DFT results

Task: estimate the r2SCAN+rVV10 result for the etch step (*O)SiF3 + CH2F2(g) → *OCH2F + SiF4(g) (CH2F2 breaking the last Si-O back bond; once the site has reacted with 2 HF) on α-cristobalite SiO2(101) slab terminated by 4.9 single Si–OH groups per nm² of surface (1.63 nm² cell).
Answer: zero-point vibrational energy (ZPVE) correction to the barrier height from the adsorbed state -0.06 eV, zero-point vibrational energy (ZPVE) contribution to the transition state energy relative to isolated reactants -0.03 eV, zero-point energy term in the adsorption energy of the pre-reaction complex 0.03 eV and ZPE correction to the reaction energy (separated reactants → separated products) 0.01 eV

Task: estimate the r2SCAN+rVV10 result for the reaction Si2H6(g) → Si2H5* + H* (dissociative adsorption) at the two atoms of one dimer (bare Si and bare Si) on clean Si0.5Ge0.5(001)-2×1 (2.46 nm² cell) (remark: one random arrangement of the alloy).
Answer: ZPE(TS) − ZPE(adsorbed state) -0.01 eV, zero-point vibrational energy (ZPVE) correction to the TS energy, relative to the separated reactants 0.01 eV, ZPE shift of the initial-state adsorption energy (before reaction) 0.02 eV and ZPE(product) − ZPE(separated reactants) 0.04 eV